DFT results

## Sm2Mg2NiCuBi4(11-20) slab in P3m1
r²SCAN results
adsorption energy of whole H2 in r2SCAN: -0.45 eV

## InHf3S6 in C2/m, (10-1) surface
r²SCAN results
adsorption energy of whole H2 in r2SCAN: -0.13 eV

## Ti2GeSe in Pmma, (001) surface
r²SCAN results
adsorption energy of whole H2 in r2SCAN: -0.32 eV

## Nb5S4(110) slab in I4/m
r²SCAN results
adsorption energy of whole H2 in r2SCAN: -0.34 eV

## NiCu4Al(0001) slab in P-6
r²SCAN results
adsorption energy of whole H2 in r2SCAN: -0.26 eV

## CuGe64(10-11) slab in R-3m
r²SCAN results
adsorption energy of whole H2 in r2SCAN: -0.07 eV

## LiPd2ScTe2(0001) slab in R-3m
r²SCAN results
adsorption energy of whole H2 in r2SCAN: -0.08 eV

## Sc6Al2N in Fm-3m, (111) surface
r²SCAN results
adsorption energy of whole H2 in r2SCAN: -0.16 eV

## Ca4Tc5O20(120) slab in I41/a
r²SCAN results
adsorption energy of whole H2 in r2SCAN: -0.10 eV

## Ti2CuGa5 in P4/mmm, (112) surface
r²SCAN results
adsorption energy of whole H2 in r2SCAN: -0.48 eV

## MgZn2O3(010) slab in Cc
r²SCAN results
adsorption energy of whole H2 in r2SCAN: -0.22 eV

## Mg6TiO8(311) slab in Fm-3m
r²SCAN results
adsorption energy of whole H2 in r2SCAN: -0.20 eV

## RhPdCu2ZnAl3(110) slab in P4mm
r²SCAN results
adsorption energy of whole H2 in r2SCAN: -0.39 eV

## CoSbSe(101) slab in Pmn21
r²SCAN results
adsorption energy of whole H2 in r2SCAN: -0.24 eV

## W6TeBr3Cl7(01-12) slab in R32
r²SCAN results
adsorption energy of whole H2 in r2SCAN: -0.47 eV

## CrZr6Br12(10-11) slab in R-3
r²SCAN results
adsorption energy of whole H2 in r2SCAN: -0.10 eV

## Ca2Zr3O8(122) slab in P-1
r²SCAN results
adsorption energy of whole H2 in r2SCAN: -0.12 eV

## Cs2Ir5O10(001) slab in P-1
r²SCAN results
adsorption energy of whole H2 in r2SCAN: -0.11 eV

## Y3MgONSe3(112) slab in P21/m
r²SCAN results
adsorption energy of whole H2 in r2SCAN: -0.15 eV

## Sr3Ru2O9(0001) slab in R-3m
r²SCAN results
adsorption energy of whole H2 in r2SCAN: -0.08 eV

## Sc3ZrAs4(100) slab in Pm-3m
r²SCAN results
adsorption energy of whole H2 in r2SCAN: -0.15 eV

## zinc blende AlP(110) slab in F-43m
r²SCAN results
adsorption energy of whole H2 in r2SCAN: -0.08 eV

## hexagonal C40 TiSi2(10-11) slab
r²SCAN results
adsorption energy of whole H2 in r2SCAN: -0.21 eV

## NdMo6S8 in R-3, (10-11) surface
r²SCAN results
adsorption energy of whole H2 in r2SCAN: -0.31 eV

## Rh4Zn2SnGe(112) slab in P4/mmm
r²SCAN results
adsorption energy of whole H2 in r2SCAN: -0.48 eV

## Ti4RuSe8(0001) slab in P-3m1
r²SCAN results
adsorption energy of whole H2 in r2SCAN: -0.19 eV

## Th8Zn5Ga3Si10(001) slab in Amm2
r²SCAN results
adsorption energy of whole H2 in r2SCAN: -0.12 eV

## La2O3(01-12) slab in R-3c
r²SCAN results
adsorption energy of whole H2 in r2SCAN: -0.13 eV

## Mg3Rh2Cu2CdSb4(100) slab in Pm
r²SCAN results
adsorption energy of whole H2 in r2SCAN: -0.30 eV

## Ag3CrF6 in R-3, (01-12) surface
r²SCAN results
adsorption energy of whole H2 in r2SCAN: -0.13 eV

## La3GeTe2(01-14) slab in P-3m1
r²SCAN results
adsorption energy of whole H2 in r2SCAN: -0.15 eV

## HfNiH3(021) slab in Cmcm
r²SCAN results
adsorption energy of whole H2 in r2SCAN: -0.22 eV